Calculated properties

An O atom (bonded to 1 Ga at 1.83 Å and 2 Zn at 1.91 to 1.97 Å; 4.8 Å from the defect's centre; 1.4 Å into the amorphous InGaZnO4 from the interface) at an O vacancy (charge 0; 2.4 Å into the amorphous InGaZnO4 from the interface) in a stack of amorphous HfO2 on amorphous InGaZnO4 was studied in PBEsol ΔSCF on HSE06 geometries (remark: atoms' shifts narrowly missed their lab check; one small model of the interface; includes a wider rearrangement of the stack; atoms move off their sites), where its O 1s final-state shift, referenced to the mean peak position in the interior of the pristine amorphous InGaZnO$_4$ equals 0.03 eV.